DFT results

DFT-PBE gives N2OSmTa (space group Pnma, orthorhombic) (remark: 4f moments left out) a magnetic moment per atom of 0.0 μB/atom. r²SCAN+rVV10 predicts that o-LiMnO2 has a magnetic moment per atom of 0.0 μB/atom. DFT (r2SCAN) predicts that CaSiP (space group Cmcm) has a magnetic moment per atom of 0.0 μB/atom. DFT (r2SCAN) gives KHCO2 (space group Cmcm, orthorhombic) a magnetic moment per atom of 0.0 μB/atom. r²SCAN+rVV10 gives Cu2ZnTcO6 (space group P-1) (remark: the magnetic order is undecided) a magnetic moment per atom of 0.0 μB/atom. DFT (r2SCAN) gives F6Re (space group I4/m, tetragonal) (remark: the magnetic order is undecided) a magnetic moment per atom of 0.1 μB/atom. r²SCAN+rVV10 gives chalcopyrite-type N2NaP a magnetic moment per atom of 0.0 μB/atom. DFT (r2SCAN) gives MgAu3 (space group Pmmn) a magnetic moment per atom of 0.0 μB/atom. r²SCAN+rVV10 predicts that CoO5Ti2 (space group Cmcm, orthorhombic) has a magnetic moment per atom of 0.0 μB/atom. r²SCAN+rVV10 gives Sb2Ti (space group I4/mcm, tetragonal) a magnetic moment per atom of 0.0 μB/atom. DFT (r2SCAN) gives Os2Sc3Si3 (space group Cmcm, orthorhombic) a magnetic moment per atom of 0.0 μB/atom. DFT-PBE predicts that BeRe3Si2Ti3 (space group P-62m, hexagonal) has a magnetic moment per atom of 0.0 μB/atom. DFT (r2SCAN) gives AgCsF5 (space group P4/nmm, tetragonal) a magnetic moment per atom of 0.0 μB/atom. r²SCAN+rVV10 gives B3Na2Si (space group R-3m, rhombohedral) a magnetic moment per atom of 0.0 μB/atom. DFT (r2SCAN) predicts that CuCo2Mn3O8 (space group P-1) has a magnetic moment per atom of 0.3 μB/atom. DFT-PBE predicts that rock salt EuS has a magnetic moment per atom of 3.5 μB/atom. In the lab, EuS (Fm-3m) shows a saturation moment per atom of 3.44 μB (rock-salt). r²SCAN+U predicts that As2FeO6 (space group P-31m, trigonal) has a magnetic moment per atom of 0.0 μB/atom. DFT (r2SCAN) gives LaTiSbO6 (space group P312) a magnetic moment per atom of 0.0 μB/atom. r²SCAN+rVV10 predicts that AlF6Li2Na (space group I41/acd, tetragonal) has a magnetic moment per atom of 0.0 μB/atom. DFT (r2SCAN) predicts that EuNSi2W2 (space group P4/mmm, tetragonal) has a magnetic moment per atom of 1.1 μB/atom. DFT-PBEsol gives Re4ScSi2 (space group P42/mnm, tetragonal) a magnetic moment per atom of 0.0 μB/atom. r²SCAN+rVV10 gives Bi2CaCs2Sr (space group P21/m, monoclinic) a magnetic moment per atom of 0.0 μB/atom. r²SCAN+rVV10 predicts that Bi3InSe6 (space group R3m, rhombohedral) has a magnetic moment per atom of 0.0 μB/atom. DFT (r2SCAN) predicts that W2Ni3Si (space group P63/mmc) has a magnetic moment per atom of 0.3 μB/atom.